With DFT-PBEsol, we obtain for AgZnAlSe3 (space group Cm, no. 8) (remark: without LO-TO splitting) a maximum zone-center phonon frequency (no LO-TO splitting) of 378 cm⁻¹.